At the ωB97X-D3(BJ) level, the gas-phase reaction Hf(CH3)2Cp2 + cyclo[CH2SiH2CH2SiH2] → Hf(CH2SiH2CH2SiH2(cyclo[CHCHCHCHCH]))(CH3)2Cp (second reactant: a molecular model of a carbosilane ring of two Si; surface modeled: a low-k organosilicate) shows a reaction entropy at 298 K and 1 bar of -146.9 J/(mol K) and a zero-point contribution to the reaction enthalpy of -3.9 kJ/mol. According to PBE0-D3(BJ)//ωB97X-D3(BJ), the reaction SiCl(NH2)(g) + e⁻ → SiCl(g) + NH2⁺(g) + 2e⁻ (remark: not checked against measurements) has a thermochemical threshold energy at 0 K of 15.47 eV. At the RPBE//rev-vdW-DF2 level, the reaction Ti(N(CH3)2)4* + H* → Ti(N(CH3)2)3* + HN(CH3)2* on Si-terminated TiSi(210) (axes b < c < a) (remark: this method puts whole depositions too far uphill) shows a reaction energy (each species adsorbed separately) of -1.39 eV. According to PBE0-D3(BJ), gaseous [Zr(SMe)4]2 has a dipole moment of 2.82 D, a HOMO energy of -6.20 eV, a calculated HOMO-LUMO gap of 3.97 eV, a zero-point energy of 826.3 kJ/mol, a standard entropy at 298 K of 868 J/(mol K) and a harmonic wavenumber of the strongest infrared band of 386 cm-1.